Calculated properties

Formula; Symmetry; Functional; Remark; Calculated band gap [eV]; experimental value
SnGeSe2; #26; HSE06; -; 1.07; -
AgC6F5; #63; HSE06; -; 3.99; -
HgFe2O4; Fd-3m; r2SCAN+U+rVV10; -; 1.39; -
Ba4TiN4; P-1; HSE06; -; 1.65; -
MgBeSn2As4; #121; HSE06 with spin-orbit coupling; -; 0.74; -
Zn2GaO2N; Cmc21; HSE06; -; 2.42; -
MgCl6; P-1; r2SCAN+rVV10; -; 2.36; -
GaTa3O9; #15; HSE06; -; 5.49; -
BaLa2ZnS5; I4/mcm; HSE06; -; 2.29; -
LaAuO2; R-3m; HSE06; -; 3.72; -
Na3Ca3AlP4; #186; GW (G₀W₀@r2SCAN); -; 2.31; -
MgAl2GeN4; #121; DD-RSH-CAM with spin-orbit coupling; -; 5.48; -
Pb15HgO16; #8; HSE06+D3; -; 2.62; -
Zn2GeAs4; Pnma; HSE06; -; 0.97; -
BiGaO4; #13; HSE06; -; 1.11; -
PbZr3O7; P21/m; r²SCAN; -; 3.54; -
BiSb3S6; #11; HSE06; -; 1.40; -
Zr3O4Te2; #139; HSE06; -; 1.44; -
Sr2LaBiO6; #14; an optimally tuned hybrid with spin-orbit coupling; -; 4.09; -
NaScS2; R-3m; HSE06; -; 2.73; -
Tl2SnSe4; P21/c; HSE06; -; 2.03; -
Ag2ZnGeTeS3; #8; HSE06; -; 1.07; -
2H-CuScO2; -; r2SCANh; -; 3.36; CuScO2 (phase not stated): band gap = 3.5 eV
Sc3BO6; #36; HSE06; -; 5.63; -
CdIn2SiAs4; I-42m; G0W0 with spin-orbit coupling; -; 0.92; -
Cr2VO6; #136; r²SCAN; -; 0.00; -
Bi8Se3S9; #2; HSE06+D3; -; 1.63; -
Gd7Ni8AlO16; #2; HSE06; -; 2.18; -
Ag2MgSiS4; Pc; r2SCAN+rVV10; -; 2.44; -
DyGaO3; #62; r2SCAN+rVV10; 4f levels left out; 4.76; -
Ca4Bi2O; #139; G0W0 with spin-orbit coupling; -; 1.45; -
Ba8MgZn15O24; #42; r2SCANh; -; 3.03; -